compound & space group & system & experimental value & method & remark & result \\
\hline
Mg2Cd3ZnTe6 & C222 & under uniaxial strain of +1% in the [100] direction & - & revPBE & - & calculated band gap 1.36 eV \\
Ga3AlAs2Sb2 & Cm & - & - & DFT (PBEsol) & without LO-TO splitting & top optical phonon 350 cm-1 \\
Cu4GaTaO8 & I-4m2 & - & - & DFT (r2SCAN) & - & net moment 0.29 μB/atom \\
ordered W0.5Mo0.5 & Ama2 & under uniaxial strain of +2.4% in the [010] direction & - & PET-OMat-S (machine-learned potential) & - & energy relative to the unstrained cell 6.995 meV/atom; uniaxial stress, positive in tension 5.763 GPa \\
ordered GaSb0.25As0.75 & P-43m & - & - & DFT (PBEsol) & - & volume 24.1 Å³/atom \\
hexagonal close-packed Rh & - & under uniaxial strain of +0.8% in the [11-20] direction & - & MEAM (force field) & - & energy relative to the unstrained cell 1.127 meV/atom; uniaxial stress, positive in tension 3.253 GPa \\
FePtAuNi & Pmmm & at 2 GPa & - & DFT (PBE) & - & density of states within about 0.4 eV of the Fermi level 0.977 states/eV per atom; largest spin moment on one atom 3.183 μB \\
Ga4Al2N3As3 & P3m1 & biaxially strained by -3% in the (0001) plane & - & DFT (r2SCAN) & - & density of states within about 0.4 eV of the Fermi level 0.086 states/eV per atom; energy relative to the unstrained cell 19.13 meV/atom; mean in-plane stress, positive in tension -6.458 GPa \\
MnAu & Pm-3m & +1% uniaxial strain along [001] & unstrained MnAu (phase not stated): ordered moment = 4.6 μB (for Mn, neutron diffraction) & DFT (LDA) & - & density of states within about 0.4 eV of the Fermi level 0.644 states/eV per atom; largest spin moment on one atom 3.478 μB; energy relative to the unstrained cell 0.056 meV/atom; uniaxial stress, positive in tension 0.072 GPa \\
ordered Si3.5Ge0.5C3 & R3m & at 4 GPa & - & GFN1-xTB (tight binding) & - & density of states within about 0.4 eV of the Fermi level 0.180 states/eV per atom \\
Pb2GaNbO6 & P4/mmm & biaxially strained by -0.5% in the (100) plane & - & DFT (PBE) & - & hole mass (harmonic mean over directions) 0.468 m_e \\
ordered In1.5Al1.5N2As & P3m1 & - & - & PBE+D3(BJ) & - & density 5.598 g/cm³; mean distance to the nearest neighbour 2.161 Å; lattice constant a 3.166 Å; lattice constant c 21.58 Å; mean distance from the As site to its first shell of neighbours 2.926 Å \\